{"formula": "clean TiN(100)", "case": "H2 adsorbed on a full inhibitor layer of 1,2,4-triazole (bound by triazole → C2H2N3* + ½ H2; 5.6 per nm²), 1.78 nm² surface unit cell", "xc": "transition-state theory on optB88-vdW//r2SCAN+rVV10", "remark": "r2SCAN+rVV10 missed its lab check on layers' densities and losses", "log10 of the rate constant of molecular desorption in s⁻¹ (150 °C)": 12.9, "log10 of the rate constant of molecular desorption in s⁻¹ (250 °C)": 12.9, "log10 of the rate constant of molecular desorption in s⁻¹ (350 °C)": 12.8, "log10 of the rate constant of molecular desorption in s⁻¹ (450 °C)": 12.8}
{"formula": "Cu (111), bare", "case": "tricarbonyl(trimethylenemethane)ruthenium adsorbed on a full inhibitor layer of p-toluidine (bound by toluidine → C7H8N* + ½ H2; 4.0 per nm²), less one molecule per cell,, 1.48 nm² surface unit cell", "xc": "transition-state theory on rev-vdW-DF2//r2SCAN+rVV10", "remark": "not checked against measurements; with estimated vibrations", "log10 of the rate constant of molecular desorption in s⁻¹ (150 °C)": 12.4}
{"formula": "NH2-covered SiO2(101) in the α-cristobalite phase with an areal density of 4.9 NH2/nm²", "case": "tetrakis(ethylmethylamido)hafnium adsorbed, 1.63 nm² surface unit cell", "xc": "transition-state theory on optB88-vdW//r2SCAN+rVV10", "remark": "not checked against measurements; the slab has a lower form; the surface is metastable, as it has a lower form", "log10 of the rate constant of molecular desorption in s⁻¹ (150 °C)": 9.2, "log10 of the rate constant of molecular desorption in s⁻¹ (250 °C)": 11.5, "log10 of the rate constant of molecular desorption in s⁻¹ (350 °C)": 13.1}
{"formula": "HfO2(-111) (monoclinic, hydroxylated, terminal OH 2.3/nm², bridging OH 2.3/nm²)", "case": "HfCl4 adsorbed on a full inhibitor layer of (dimethylamino)trimethylsilane (bound by SiMe3(NMe2) + H* → SiC3H9* + C2H7N; 3.1 per nm²), 1.31 nm² surface unit cell", "xc": "transition-state theory on optB88-vdW//r2SCAN+rVV10", "remark": "not checked against measurements; with estimated vibrations", "log10 of the rate constant of molecular desorption in s⁻¹ (150 °C)": 12.6}
{"formula": "Ru (0001), bare", "case": "tetrakis(dimethylamido)hafnium adsorbed on a full inhibitor layer of butyltrihydroxysilane (bound by Si(nBu)(OH)3 → SiC4H11O3* + ½ H2; 5.1 per nm²), less one molecule per cell,, 1.57 nm² surface unit cell", "xc": "transition-state theory on optB88-vdW//r2SCAN+rVV10", "remark": "not checked against measurements; the reference layer relaxed to a lower form; with estimated vibrations", "log10 of the rate constant of molecular desorption in s⁻¹ (150 °C)": 10.5, "log10 of the rate constant of molecular desorption in s⁻¹ (250 °C)": 12.1}